Computed values

According to HSE06-D3(BJ)//r2SCAN+rVV10, the etch step (*O)3SiBr + HF(g) + H2O(g) → (*O)3SiF + HBr(g) + H2O(g) (HF replacing Br, with H2O as the proton's relay) on hydroxylated (101) face of α-cristobalite (SiO2) bearing 4.9 Q³ silanols per nm² (1.63 nm² surface cell) (remark: not checked against measurements) has an E_coads (both molecules before reaction, negative when bound) of -1.32 eV, a ΣE(isolated products) − ΣE(isolated reactants) of -0.43 eV, a reaction energy from separated reactants to adsorbed products of -1.27 eV and an E_des (both gaseous products together) of 0.84 eV.

According to r2SCAN+rVV10, the etch step (*Si)GeH2Cl + HF(g) + H2O(g) → *SiH + GeH2ClF(g) + H2O(g) (HF breaking the last Ge-Si back bond, with H2O as the proton's relay) on Si(111) with one H bonded to every outermost Si atom (1.15 nm² surface cell) (remark: not checked against measurements) has an E_coads of both molecules before reaction (negative if bound) of -0.82 eV, an energy change of reaction, separated reactants to products after desorption of -0.09 eV, a reaction energy from the separated reactants to the adsorbed products, before desorption of -0.58 eV and a combined desorption energy of the two gas-phase products of 0.49 eV.